First-principles data

We ran PBEsol on hexagonal CsYS2 (P6_3/mmc) and found that its Voigt–Reuss–Hill shear modulus is 26.92 GPa, its Hill-averaged Young's modulus is 67.46 GPa, its stiffness matrix element C11 is 80.35 GPa, its stiffness matrix element C12 is 27.48 GPa and its stiffness matrix element C13 is 25.98 GPa. When monoclinic BaSiSe3 (C2/m) is calculated with PBEsol, the Voigt–Reuss–Hill shear modulus is 11.21 GPa, the Hill-averaged Young's modulus is 29.83 GPa, the isotropic Poisson ratio (VRH) is 0.331, the polycrystalline longitudinal elastic wave velocity v_l is 3.030 km s⁻¹ and the v_t (polycrystal) is 1.524 km s⁻¹. We ran PET-MAD-S 1.6 (machine-learned potential) on cubic ordered Ta0.25Nb0.75C (Pm-3m) and found that its Voigt–Reuss–Hill shear modulus is 123.7 GPa, its Hill-averaged Young's modulus is 312.9 GPa, its stiffness matrix element C11 is 539.4 GPa, its stiffness matrix element C12 is 62.45 GPa, its stiffness matrix element C44 is 77.16 GPa and its isotropic Poisson ratio (VRH) is 0.265. When cubic potassium astatide (KAt) (Fm-3m) is calculated with PBEsol, the Voigt–Reuss–Hill shear modulus is 5.28 GPa, the Hill-averaged Young's modulus is 13.67 GPa, the stiffness matrix element C11 is 27.11 GPa, the stiffness matrix element C12 is 3.02 GPa and the stiffness matrix element C44 is 2.81 GPa.